silicon monovacancy near the interface of Si2N2O with the (001) face of silicon, 7.8 Å into the Si from interface 1, Si coordination 4
functional: DFT (r2SCAN)
remark: one site in one model; a nearby site is lower; a lower state of another sort isn't counted; the same calculation in HSE06 missed its lab check
E(0/-1) − EV, with EV of Si: 0.51 eV

substitutional S on the Si site with added H near the Si3N4/Si(001) interface, at a depth of 3.3 Å in the Si from interface 1
functional: TASK
remark: one site in one model; one charge is only metastable; the same calculation in HSE06 missed its lab check
E(+3/+2) − EV, with EV of Si: -0.05 eV
E(+3/+1) − EV, with EV of Si: -0.51 eV
E(+2/+1) − EV, with EV of Si: -0.98 eV

a Si vacancy near the interface of SiO2 on Si(111), 0.9 Å into the Si from interface 1, at a site bonded to 1 O + 3 Si
functional: TASK
remark: one site in one model; one charge is only metastable; includes a wider rearrangement of the stack; the carrier is trapped on other atoms nearby; its rebonding leaves an atom further out short of a bond; the same calculation in HSE06 missed its lab check
E(-1/-2) − EV, with EV of Si: 1.39 eV

interstitial H near the interfaces of the ZrO2/SiO2/Si(001) structure, d = 1.6 Å on the amorphous ZrO2 side of interface 3 (second SiO2/ZrO2 interface), 1-fold O-bonded in the +1 state, 2-fold Zr-bonded in the -1 state
functional: TASK
remark: one site in one model; its depth differs with its charge; the same calculation in HSE06 missed its lab check
E(+1/-1) − EV, with EV of Si: 0.35 eV

O vacancy with 2 H atoms added near the interface between Si4O5N2 and Si(001), 0.3 Å into the a-Si4O5N2 from interface 1
functional: hybrid DFT (HSE06)
remark: one site in one model; one charge is only metastable; the passivant doesn't stay bonded at the defect; its depth differs with its charge; this method missed its lab check
E(+2/+1) − EV, with EV of Si: -0.44 eV

near-interface V_Si in the HfO2/SiO2/Si(110) gate stack, 2.7 Å into the Si from interface 4, the lower (110) face of Si against SiO2, at a site bonded to 4 Si
functional: hybrid DFT (HSE06)
remark: one site in one model; this method missed its lab check
E(-1/-2) − EV, with EV of Si: 1.09 eV
(-1/-2) charge transition level below the CBM of Si: 0.03 eV
ε(-1/-2) − E_VBM, a-HfO2: 3.67 eV
CTL (-1/-2) depth below the a-HfO2 CBM: 1.88 eV
ε(-1/-2) − E_VBM, a-SiO2: 4.68 eV
CTL (-1/-2) depth below the a-SiO2 CBM: 2.79 eV

O vacancy near the interface of Hf0.5Zr0.5O2/SiO2 on the Si(001) substrate, 0.1 Å into the amorphous Hf0.5Zr0.5O2 from interface 2, the first interface of SiO2 with Hf0.5Zr0.5O2, at a site bonded to 1 Si + 2 Zr
functional: hybrid DFT (HSE06)
remark: one site in one model; one charge is only metastable; the glass itself may hold the carrier; not converged with the cell's size; this method missed its lab check
E(0/-1) − EV, with EV of Si: 1.29 eV
(0/-1) charge transition level below the CBM of Si: -0.16 eV
ε(0/-1) − E_VBM, a-SiO2: 4.76 eV
CTL (0/-1) depth below the a-SiO2 CBM: 2.71 eV
ε(0/-1) − E_VBM, a-Hf0.5Zr0.5O2: 4.39 eV
CTL (0/-1) depth below the a-Hf0.5Zr0.5O2 CBM: 0.92 eV

silicon monovacancy near the interface of Al2O3 with the (001) face of silicon, 8.6 Å into the Si from interface 2, the lower (001) face of Si against Al2O3, at a site bonded to 4 Si
functional: DFT (r2SCAN)
remark: one site in one model; one charge is only metastable; a nearby site is lower; a lower state of another sort isn't counted; the same calculation in HSE06 missed its lab check
E(+2/+1) − EV, with EV of Si: -0.40 eV